DFT results

When gaseous Ti(SH)3⁻ (triplet, anion of: tris(sulfanyl)titanium) is calculated with ωB97X-D3(BJ), the shortest Ti-S distance (center to ligand) is 2.412 Å, the longest Ti-S distance (center to ligand) is 2.421 Å, the smallest S-Ti-S angle is 118 degrees and the largest S-Ti-S angle is 123 degrees.

We ran ωB97X-D3(BJ) on gaseous Ti(SMe)4 (name: tetrakis(methanethiolato)titanium) and found that its shortest Ti-S distance (center to ligand) is 2.246 Å, its longest Ti-S distance (center to ligand) is 2.268 Å, its smallest S-Ti-S angle is 104 degrees and its largest S-Ti-S angle is 116 degrees.